TaVP2 in Imm2, no. 44, (100) slab, d_slab = 6.5 Å
functional: PBE
work function: 4.8 eV

Na2TaNbO6 in C2, no. 5
functional: rev-vdW-DF2
theoretical widest gap near the Fermi level: 3.804 eV
theoretical gap between filled and empty levels: 3.804 eV

ordered Cd0.5Zn0.5S, (11-20) slab, thickness: approx. 8 Å, indexing: ordered cell, substitution: O for outermost S
functional: HSE06@PBE
electron affinity: 3.8 eV

BeCdHgSe3 in P3m1, (11-20) surface, 8.1 Å film
functional: r2SCAN
ionization potential: 5.9 eV

ZnSiH6 in Imma, no. 74, substitutional F on the H site (FH) (next to 1 Si), 1 out of 24
functional: HSE06
theoretical widest gap near the Fermi level: 2.599 eV
theoretical gap between filled and empty levels: 2.599 eV

antifluorite Li2Se in Fm-3m, (110) surface, 12.8 Å film
functional: HSE06@PBE
theoretical band gap: 4.0 eV

SnPbSi2Ge4 in Fmm2, no. 42
functional: PET-OMAD-S (machine-learned potential)
volume: 25 Å³ per atom

w-boron nitride in P63mc, no. 186, neutral N vacancy (VN), 36-atom cell, N-rich growth conditions
functional: PET-OMat-S (machine-learned potential)
formation energy: 5.5 eV

ZnWO4 in C2/c, sheet, 1 layer
functional: PBE+D3(BJ)
ionization potential: 7.6 eV

Fe5Co2Pt2Ni in P4/mmm, no. 123, substitutional Ag on the Fe site (AgFe) (next to 4 Fe, 4 Ni and 4 Pt), doped with 20% silver
functional: PBEsol
lattice constant a: 2.715 Å
mean distance from the doped site to its 12 nearest neighbours: 2.759 Å
change in volume per atom: 4.074 %

iron trigallide (FeGa3) in P42/mnm, no. 136, substitutional Mn on the Fe site (MnFe), doped with 25% manganese
functional: PBEsol
net spin moment of the cell: 1 μB
largest spin moment on one atom: 0.831 μB

Tl2TiF6 in P-3m1, no. 164, (11-20) slab, d_slab = 5.9 Å
functional: PBEsol
ionization potential: 7.5 eV

ordered V3Sn0.5Si0.5 in Pm-3, no. 200
functional: PBEsol
remark: doubtful
density of states within about 0.4 eV of the Fermi level: 1.105 states/eV per atom

diamond cubic elemental silicon, (111) slab, hydrogen-terminated film, 9.4 Å thick
functional: r2SCAN
electron affinity: 3.6 eV

Si3C2Ge in Pmm2
functional: PBEsol
density of states within about 0.4 eV of the Fermi level: 0.138 states/eV per atom

HfTa3C4 in Pm-3m, neutral Hf-on-Ta antisite, 32-atom cell, from the pure elements
functional: LAK
remark: doubtful: it includes the strain energy of another functional's geometry
formation energy: -0.9 eV

2H-SnS2 in P-3m1, neutral Sn interstitial, 27-atom cell, S-rich
functional: PBE+D3(BJ)
formation energy: 3.0 eV

CsCl-type GdZn, (110) slab, d_slab = 5.1 Å
functional: PBE
remark: doubtful
density of states within about 0.2 eV of the Fermi level: 1.619 states/eV per atom
spin polarisation near the Fermi level: -18.28 %

silver(I) chloride (AgCl), (001) slab, approx. thickness 11 Å, K instead of the outermost Ag
functional: PBEsol
distance from a replaced site to the nearest atom of the rest of the film: 2.731 Å

muriate of potash (KCl), (110) slab, approx. thickness 9 Å, Na instead of the outermost K
functional: PBE
mean distance to the nearest neighbour: 2.866 Å
height between the outermost atoms: 6.325 Å
distance from a replaced site to the nearest atom of the rest of the film: 2.747 Å

bismuth triselenide (Bi2Se3) in Pnma, no. 62, (100) slab, d_slab = 11.7 Å
functional: PBEsol
surface energy: 0.1 J/m²

Ta2V in Fmmm, no. 69, (001) slab, d_slab = 19.9 Å
functional: PBE
density of states within about 0.2 eV of the Fermi level: 1.369 states/eV per atom

ordered GaSe0.5S0.5 in P3m1, no. 156, freestanding sheet, 2 ML
functional: HSE06@PBE
theoretical band gap: 2.5 eV

KBa2AsBr2 in Amm2, no. 38, substitutional Sr on the Ba site (SrBa), 1 out of 8
functional: PBEsol
remark: doubtful: it includes the strain energy of another functional's geometry
substitution energy: 0.1 eV

LaY3Se4 in Pm-3m, no. 221
functional: r2SCAN
bulk modulus: 82 GPa

Pt3Au2Cu in C2/m, no. 12, (100) slab, d_slab = 8.5 Å
functional: PBEsol
mean distance to the nearest neighbour: 2.656 Å
distance between the film's outermost nuclei: 7.106 Å
shortest distance between two atoms: 2.626 Å

purple gold (AuAl2), (110) slab, d_slab = 10.7 Å
functional: PBEsol
work function: 4.7 eV

thorite (thorium orthosilicate), neutral O self-interstitial (O_i), 36-atom cell, μi = μi(pure element)
functional: MACE-MPA-0+D3(BJ) (machine-learned potential)
formation energy: 1.5 eV

α-copper indium selenide
functional: PBEsol
formation energy: -0.4 eV per atom
experiment: formation enthalpy = -200 kJ/mol

tungstenite (tungsten disulphide) in P63/mmc, no. 194, freestanding sheet, 2 ML
functional: rev-vdW-DF2
mean electron effective mass: 0.61 electron masses

Li2PdAl in F-43m, no. 216, (110) slab, d_slab = 10.8 Å
functional: PBE
remark: doubtful
density of states within about 0.2 eV of the Fermi level: 0.389 states/eV per atom

GaAlN2 in P3m1, (11-20) surface, 7.9 Å film
functional: PBEsol
theoretical band gap: 2.1 eV